Compound	Space group	System	Theory	Remark	Result	measured
cubic silicon nitride	-	P = 3 GPa	RPBE	-	theoretical minimum direct band gap 3.347 eV	Si3N4 (γ, spinel, Fd-3m) at ambient pressure: band gap 5.05 eV
Ti2TaNbN4	R3m	-	LDA	doubtful: it includes the strain energy of another functional's geometry	formation energy -2.00 eV/atom	-
Al2SeS	-	sheet, +1.5% biaxial strain in its plane	PBEsol	-	electron affinity (EA) 4.09 eV	-
Cd4SSeTe2	P3m1	-1.5% biaxial strain in the (0001) plane	r2SCAN	-	unit-cell edge length a 4.381 Å; unit-cell edge length c 14.70 Å; volumetric mass density 5.545 g/cm³; mean distance to the closest neighbouring atom 2.669 Å; d_min(Se–first shell) 2.649 Å; d_max from Se to its first coordination shell 2.671 Å	-
copper monosulfide	P42/mmc	P = 20 GPa	PBE	-	relative volume change -17.49 %	-
L10 PdHg	-	(001) in-plane biaxial strain of +4.5%	PET-OMat-S (machine-learned potential)	-	softest optical mode frequency at q = 0 (negative if unstable) 121.7 cm⁻¹	-
delta-molybdenum mononitride	P63mc	-	LDA	-	density of states N(E) averaged over approximately E_F ± 0.4 eV 0.398 states/eV per atom	-
LaAlTa2S8	Cm	-	PET-OMat-S (machine-learned potential)	-	softest optical mode frequency at q = 0 (negative if unstable) -26.54 cm⁻¹	-
beta-tungsten disilicide	-	-	PBE	-	volumetric mass density 9.769 g/cm³; mean distance to the closest neighbouring atom 2.578 Å; unit-cell edge length a 4.613 Å; unit-cell edge length c 6.643 Å; average nearest-neighbor distance at the 10-coordinate W site 2.634 Å	density 10.12 g/cm³ (CrSi2 type (C40), X-ray density), a = 4.614, c = 6.414 Å (hexagonal)
glaserite-type K3NaSe2O8	P-3m1	+3% [1-100] uniaxial strain, lateral dimensions fixed	HSE06@PBE	-	theoretical minimum direct band gap 5.902 eV	-
SnGeTi2O8	Pmmm	+1.6% [001] uniaxial strain, lateral dimensions fixed	PBE	-	conduction-band effective mass 0.47 m_0	-
V2S5	Cmmm	started as Cmmm	PBEsol	-	density of states N(E) averaged over approximately E_F ± 0.2 eV 0.536 states/eV per atom; spin polarization around the Fermi energy 17.48 %; maximum atom-resolved spin moment 0.512 μ_B	-